{"formula": "3C-SiC", "sg": "F-43m", "case": "B on Si's site next to B on Si's site, 3C polytype, charge -1, spin 1/2, about Cs symmetry", "xc": "HSE06", "net spin on all the B atoms [electrons]": 0.05, "net spin on all the C atoms [electrons]": 0.89, "net spin on all the Si atoms [electrons]": 0.07}
{"formula": "silicon (Si)", "case": "defect pair of substitutional B and substitutional Te (B(Si)–Te(Si)), spin-1/2 center with charge 0, near-Cs symmetry", "xc": "HSE06", "remark": "the cell is far too small for this state; sensitive to the k-mesh", "net spin on all the B atoms [electrons]": 0.05, "net spin on all the Si atoms [electrons]": 0.94, "net spin on all the Te atoms [electrons]": 0.01}
{"formula": "c-boron nitride", "case": "defect pair of a C-for-N substitution and a vacant B site (C(N)–Va(B)), q = 0, S = 1, approx. C3v", "xc": "DD-PBE0 on HSE06 geometries", "net spin on all the B atoms [electrons]": -0.03, "net spin on all the C atoms [electrons]": -0.08, "net spin on all the N atoms [electrons]": 2.11}
{"formula": "gallium nitride (GaN)", "case": "defect pair of a B-for-Ga substitution and a Fe-for-Ga substitution (B(Ga)–Fe(Ga)), net charge -1, spin quantum number 2, approx. C1 local symmetry", "xc": "DD-PBE0 on HSE06 geometries", "net spin on all the B atoms [electrons]": 0.00, "net spin on all the Fe atoms [electrons]": 3.60, "net spin on all the Ga atoms [electrons]": 0.08, "net spin on all the N atoms [electrons]": 0.32}
{"formula": "MgO", "sg": "Fm-3m", "case": "B on Mg's site next to Ti on Mg's site, charge -1, spin 1, about Cs symmetry", "xc": "PBEsol on HSE06 geometries", "net spin on all the B atoms [electrons]": 0.44, "net spin on all the Mg atoms [electrons]": 0.08, "net spin on all the O atoms [electrons]": 0.35, "net spin on all the Ti atoms [electrons]": 1.13}
{"formula": "hafnium silicate (HfSiO₄)", "sg": "I4₁/amd, No. 141", "case": "defect pair of a B-for-Si substitution and a N-for-O substitution (B(Si)–N(O)), charge state +3, total spin 1/2, approximate point group C1", "xc": "PBEsol on HSE06 geometries", "net spin on all the B atoms [electrons]": 0.00, "net spin on all the Hf atoms [electrons]": 0.04, "net spin on all the N atoms [electrons]": 0.67, "net spin on all the O atoms [electrons]": 0.28, "net spin on all the Si atoms [electrons]": 0.00}